DFT results

Task: estimate the HISS result for Sn on Si's site in Si2N2O (Cmc21) (net spin 0 μB at charge 0 and 1 μB at charge -1) (remark: one charge is never the lowest (negative U); such values missed their lab check).
Answer: E(q = 0, R_eq of q = -1) − E(q = 0, R_eq of q = 0) 1.97 eV and E(q = -1, R_eq of q = 0) − E(q = -1, R_eq of q = -1) 1.75 eV

Q: What does one-shot HSE06 on r2SCAN+rVV10 orbitals and geometries give for a free-standing (101) film of 5 cation layers cut from tetragonal (P42/nmc) ZrO2 (indexed on a 3.6 × 3.6 × 5.2 Å cell, with 1 × (3 O replaced by 2 N) on each face per 45 Å² cell) (remark: not checked against measurements; it may have no barrier to the lower form; only metastable; the k-mesh can miss a band edge)?
A: The electron affinity (EA) from the bulk conduction band minimum, higher-vacuum-level face is 2.21 eV and the EA (bulk band edge, lower-vacuum-level surface) is 1.86 eV.

Q: What does PBEsol ΔSCF on r2SCAN+rVV10 geometries give for an N atom (bonded to H and 2 Si, and to W of the surface) of intact adsorbed SiMe3(NHSiMe3) on clean (110) surface of tungsten (coverage 0.88 per nm²) (remark: not checked against measurements; at best metastable, as a reacted form is lower)?
A: The core-level N 1s binding-energy shift (relative to N bonded to H and 2 Si in gaseous SiMe3(NHSiMe3), after adding the adsorbate-free surface's work function) is 0.28 eV.

Q: What does r2SCAN + defect scattering theory give for interstitial C in Cu (Fm-3m)?
A: The residual resistivity per atomic percent in the dilute limit is 8.23 μΩ cm per at.%.

Q: What does DD-RSH-CAM give for Au at an interstitial site (Auᵢ) in m-HfO₂ (remark: a further charge may be stable; a lower state may be missing; the carriers may be the host's own; this method missed its lab check)?
A: The highest thermodynamically stable charge state is 3 e and the lowest charge state that is stable is -1 e.

Task: estimate the rev-vdW-DF2 on r2SCAN+rVV10 geometries result for lone ruthenium atom on a free-standing one-layer 1T-TiS₂ membrane with one missing S atom in the top face (remark: the same calculation in r2SCAN+rVV10 missed its lab check).
Answer: saddle-point energy for permeation relative to the free atom -4.14 eV and saddle-point energy for permeation through the sheet, relative to an adatom on the pristine sheet 1.28 eV

Q: What does B2GP-PLYP-D3(BJ)//ωB97X-D3(BJ) give for the unimolecular gas-phase decomposition of W(CO)₃(PH₃) to W(CO)₃ + PH₃ (remark: not checked against measurements)?
A: The ΔE_diss(0 K) is 1.72 eV.

Q: What does LDA give for brookite TiO2 with 2 Sr for Ti and 2 O vacancies in 8 formula units (lowest arrangement found, stress-free) (remark: the same calculation in r2SCAN+rVV10 missed its lab check; the rutile cell is probably only metastable; the rutile cell is partly reconstructed; functionals give different forms of the rutile cell; the brookite cell is probably only metastable; the brookite cell is partly reconstructed; these methods wrongly put other TiO2 phases below rutile; the brookite cell's phonons weren't tested)?
A: The energy relative to rutile is -104.6 meV per formula unit.

Task: estimate the ωB97M-V//ωB97X-D3(BJ) result for the gas-phase dissociation Ni(OH)(acac)⁺ → Ni(OH)⁺ + acac (acac: acetylacetonato) (remark: not checked against measurements; a ground state's spin is unsure; spin-contaminated).
Answer: dissociation energy at 0 K 4.00 eV

Q: What does r2SCAN-D4//ωB97X-D3(BJ) give for the gas-phase dissociative ionization e⁻ + CoCl2(py) → CoCl2 + pyridine⁺ + 2 e⁻ (py: pyridine) (remark: not checked against measurements)?
A: The thermodynamic threshold (T = 0 K) is 10.14 eV.

Q: What does PBEsol give for antipolar ZrO₂ (orthorhombic, Pbca, No. 61) with cation-site occupancies of 12.5% Gd and 6.25% Ce and a compensating O-site vacancy fraction of 3.12% (stress-free, one quasi-random Zr26Gd4Ce2O62 cell) (remark: not checked against measurements; the antipolar phase is strongly distorted)?
A: The shortest pseudocubic lattice parameter is 5.115 Å, the length of the middle pseudocubic axis is 5.165 Å and the longest cell edge in the pseudocubic setting is 5.244 Å.

Task: estimate the HSE06 on r2SCAN geometries result for an additional manganese atom in the amorphous SiO₂ matrix (mean over cells' lowest sites) (remark: not checked against measurements; a learned potential made the glass; inside a band).
Answer: (+3/+2) thermodynamic transition level above the valence band edge -0.91 eV